Calculated properties

HSE06 predicts that the sulfur–vacancy pair in Si (charge +1, spin 1/2, about Cs symmetry, nucleus: S with 3 Si at 2.31 to 2.32 Å, part of the defect, 4.03 Å from the atom with the most spin) has a ³³S NQCC of 23.2 MHz, a quadrupolar asymmetry parameter ηQ of 0.01, a site spin magnetisation (Voronoi-cell integration) of 0.008 electrons and a p-orbital spin population in the atom's PAW sphere of 0.002 electrons.